DFT results

crystal & symmetry & system & functional & remark & result \\
\hline
tetragonal CuHg$_{2}$GaS$_{4}$ & I$\bar{4}$ & aluminum on the mercury site (site 1 of 2), 1 out of 8 & r²SCAN & - & energy of substitution -1.21 eV \\
Li6CuB4O10 & P1 & neutral O vacancy (site 4 of 10), 42-atom cell & r²SCAN & - & net spin magnetization integrated over the cell 0.000 Bohr magnetons; largest local magnetic moment (spin contribution) 0.000 Bohr magnetons \\
tetragonal Li$_{2}$O & P4$_{2}$/mnm & (0 0 1) surface plane, 18.4 Å slab & r²SCAN+D4 & - & EA 1.40 eV \\
monoclinic Cd$_{5}$ZnS$_{3}$Se$_{3}$ & Cm & neutral cadmium monovacancy (site 4 of 5), supercell size: 24 atoms & PBEsol & doubtful & net spin magnetization integrated over the cell 0.440 Bohr magnetons; largest local magnetic moment (spin contribution) 0.101 Bohr magnetons \\